Computed values

| Compound | Space group | Case | Theory | Remark | Result |
|---|---|---|---|---|---|
| B20 RhGe | P213 | (001) surface, 7.3 Å film | r²SCAN | - | density of states within about 0.2 eV of the Fermi level 0.562 states/eV per atom |
| TaSiAs | P4/nmm | (100) surface, 8.7 Å film | rVV10 | - | density of states within about 0.2 eV of the Fermi level 0.466 states/eV per atom |
| CoNi2Si6 | P-3m1 | - | r²SCAN | - | density of states within about 0.2 eV of the Fermi level 0.160 states/eV per atom |
| Ni2In3 | P-3m1 | (10-10) surface, 7.5 Å film | GGA-PBEsol | - | density of states within about 0.2 eV of the Fermi level 0.491 states/eV per atom |
| indium(III) antimonide | - | (100) thin film, about 12 Å thick, with nitrogen in place of the outermost antimony | rVV10 | doubtful | density of states within about 0.2 eV of the Fermi level 0.342 states/eV per atom |
| NiZn | - | (110) film, about 8 Å thick | GGA-PBEsol | - | density of states within about 0.2 eV of the Fermi level 0.478 states/eV per atom |
| L12 Ni3Mn | - | (111) surface plane, t_film = 6.1 Å | DFT-LDA | - | density of states within about 0.2 eV of the Fermi level 1.507 states/eV per atom; spin polarisation near the Fermi level -19.53 %; largest spin moment on one atom 3.488 μB |
| L10 AgAu | P4/mmm | (110) surface plane, t_film = 10.3 Å | PW91 | - | density of states within about 0.2 eV of the Fermi level 0.239 states/eV per atom |
| cubic trichromium silicide | Fm-3m | (110) surface plane, t_film = 4.0 Å | GGA-PBEsol | doubtful | density of states within about 0.2 eV of the Fermi level 0.830 states/eV per atom; spin polarisation near the Fermi level 31.85 %; largest spin moment on one atom 1.558 μB |
| GaBi | P4/nmm | (100) surface, 11.7 Å film | BLYP | - | density of states within about 0.2 eV of the Fermi level 0.484 states/eV per atom |
| monoclinic ordered Zr0.5Ti0.5GeSi | C2 | (100) surface plane, t_film = 6.6 Å | rSCAN | - | density of states within about 0.2 eV of the Fermi level 0.551 states/eV per atom |
| monoclinic ordered W0.5Mo0.5Si2 | C2/m | - | r²SCAN | - | density of states within about 0.2 eV of the Fermi level 0.070 states/eV per atom |
| orthorhombic manganese phosphide | Pnma | (100) surface plane, t_film = 5.1 Å | RPBE | - | density of states within about 0.2 eV of the Fermi level 0.687 states/eV per atom; spin polarisation near the Fermi level -27.24 %; largest spin moment on one atom 2.341 μB |
| hexagonal MoGe | P6/mmm | (10-10) surface plane, t_film = 15.6 Å | DFT-LDA | - | density of states within about 0.2 eV of the Fermi level 0.659 states/eV per atom |
| hexagonal titanium aluminide | P-6m2 | (11-20) surface plane, t_film = 5.8 Å | GGA-PBEsol | - | density of states within about 0.2 eV of the Fermi level 0.693 states/eV per atom |
| rhombohedral PbMg | R-3m | (11-20) surface plane, t_film = 7.1 Å | GGA-PBEsol | - | density of states within about 0.2 eV of the Fermi level 0.359 states/eV per atom |
| hexagonal SnCu3 | P63/mmc | (0001) surface plane, t_film = 8.6 Å | r2SCAN+D3(BJ) | - | density of states within about 0.2 eV of the Fermi level 0.270 states/eV per atom |
| orthorhombic Cu2AgPt | Pmm2 | (110) surface plane, t_film = 4.4 Å | r²SCAN | doubtful | density of states within about 0.2 eV of the Fermi level 0.464 states/eV per atom |
| Heusler SnFe2Ti | Fm-3m | (110) surface plane, t_film = 10.5 Å | r²SCAN | doubtful | density of states within about 0.2 eV of the Fermi level 0.689 states/eV per atom |
| MgTiB4 | P6/mmm | (11-20) surface, 6.0 Å film | DFT-LDA | - | density of states within about 0.2 eV of the Fermi level 0.439 states/eV per atom |
| nickel monoaluminide | - | (110) thin film, about 8 Å thick, with titanium in place of the outermost aluminum | GGA-PBE | - | density of states within about 0.2 eV of the Fermi level 0.595 states/eV per atom |
| IrMn3 | - | (0001) thin film, about 8 Å thick, with magnesium in place of the outermost manganese | vdW-DF-cx | - | density of states within about 0.2 eV of the Fermi level 0.978 states/eV per atom |
| HfGe2 | Cmcm | (001) surface, 7.5 Å film | GGA-PBE | - | density of states within about 0.2 eV of the Fermi level 0.377 states/eV per atom |
| anti-CdI2-type Ti2O | P-3m1 | (11-20) surface, 4.5 Å film | GGA-PBE | - | density of states within about 0.2 eV of the Fermi level 1.033 states/eV per atom |